BiScO4 (Cmmm); DFT-r2SCAN; electronic contribution to the dielectric constant from r2SCAN: 5.41
AgBiCl₅K (C2/c); DFT-r2SCAN; electronic contribution to the dielectric constant from r2SCAN: 3.38
beta-beryllium monoxide; DFT-r2SCAN; electronic contribution to the dielectric constant from r2SCAN: 2.88 [experimental value: BeO (wurtzite, P63mc): electronic permittivity 3]
AsInSe (Pbam); DFT-r2SCAN; electronic contribution to the dielectric constant from r2SCAN: 9.17
Al₂PSb (I-42d); DFT-r2SCAN; electronic contribution to the dielectric constant from r2SCAN: 9.01
Ba2Ti11O24 (P1); DFT-r2SCAN; electronic contribution to the dielectric constant from r2SCAN: 5.25
Br₄I₃Ta₃Te (P3m1); DFT-r2SCAN; electronic contribution to the dielectric constant from r2SCAN: 7.03
BaGe7P10 (P1); DFT-r2SCAN; electronic contribution to the dielectric constant from r2SCAN: 11.55
Mg(ClO₄)₂·2H₂O (C2/m); DFT-r2SCAN; electronic contribution to the dielectric constant from r2SCAN: 2.25
CdHg₂S₄Zn (I-42m); DFT-r2SCAN; electronic contribution to the dielectric constant from r2SCAN: 7.24
Ga₂GeO₅ (P-1); DFT-r2SCAN; electronic contribution to the dielectric constant from r2SCAN: 3.68
Al₂O₇Si₂ (C2/m); DFT-r2SCAN; electronic contribution to the dielectric constant from r2SCAN: 2.89
dioxomolybdenum(VI) nitrate (MoO₂(NO₃)₂) (P2₁/c); DFT-r2SCAN; electronic contribution to the dielectric constant from r2SCAN: 2.94
Al₂S₅Zn₂ (C2); DFT-r2SCAN; electronic contribution to the dielectric constant from r2SCAN: 4.89
barium disilicate (BaSi₂O₅) (Cmce); DFT-r2SCAN; electronic contribution to the dielectric constant from r2SCAN: 3.33
BaTe₄Tm₂ (Pnma); DFT-r2SCAN; electronic contribution to the dielectric constant from r2SCAN: 7.49
BiLa₃Se₆ (Pnnm); DFT-r2SCAN; electronic contribution to the dielectric constant from r2SCAN: 9.47
Al2BiSb (I-42d); DFT-r2SCAN; electronic contribution to the dielectric constant from r2SCAN: 12.01
O₆PbTeTi (P312); DFT-r2SCAN; electronic contribution to the dielectric constant from r2SCAN: 4.67
Bi₂O₂S₃Sr₂ (C2/m); DFT-r2SCAN; electronic contribution to the dielectric constant from r2SCAN: 7.03
BaGeO₆Te (P312); DFT-r2SCAN; electronic contribution to the dielectric constant from r2SCAN: 3.24
Cd₂SSe (P3m1); DFT-r2SCAN; electronic contribution to the dielectric constant from r2SCAN: 5.90
wurtsalt N₂ZnZr; DFT-r2SCAN; electronic contribution to the dielectric constant from r2SCAN: 7.95
CaFe2O4-type strontium indium oxide; DFT-r2SCAN; electronic contribution to the dielectric constant from r2SCAN: 4.17
hexagonal gallium monophosphide; DFT-r2SCAN; electronic contribution to the dielectric constant from r2SCAN: 9.16 [experimental value: GaP (F-43m): electronic permittivity 9.075 (single crystal)]
AsMg₂P₃Si₂ (C2); DFT-r2SCAN; electronic contribution to the dielectric constant from r2SCAN: 7.97
lanthanum gallium garnet (La₃Ga₅O₁₂) (Ia-3d); DFT-r2SCAN; electronic contribution to the dielectric constant from r2SCAN: 3.99
Br₄I₃Nb₃Se (P3m1); DFT-r2SCAN; electronic contribution to the dielectric constant from r2SCAN: 7.57
Cd₄Te₅Zn (R3m); DFT-r2SCAN; electronic contribution to the dielectric constant from r2SCAN: 7.61
CuInSnS4 (Imma); DFT-r2SCAN; electronic contribution to the dielectric constant from r2SCAN: 8.92
Cs2AgVS4 (Fddd); DFT-r2SCAN; electronic contribution to the dielectric constant from r2SCAN: 3.97
Al₂₂Mg₇O₄₀ (Cm); DFT-r2SCAN; electronic contribution to the dielectric constant from r2SCAN: 2.95